Computed values

With r²SCAN, we obtain for a disordered solid solution of (Co0.75Ru0.25)2MnSn (space group Fm-3m, cubic) a volume of 13.7 Å³ per atom.

Calculations on a disordered solid solution of Cu2Cd0.25Mn0.75SiSe4 (space group Pmn2_1, orthorhombic) with r²SCAN yield a volume of 21.9 Å³ per atom.

Calculations on ZrCrP (space group Pnma, orthorhombic) with r²SCAN yield a volume of 15.4 Å³ per atom.

With r2SCAN+U, we obtain for a random alloy of FeInO3 (space group R-3c) a volume of 11.5 Å³ per atom.